Calculated properties

r2SCAN + transition-state theory gives interstitial hydrogen in low-density amorphous InGaZnO₄ (5.24 g/cm³) (averaged across samples) (remark: a learned potential made the glass; the activation energy is too high, to judge by measurements) an activation energy of diffusion for the defect in the +1 charge state, 100–400 °C of 1.21 eV.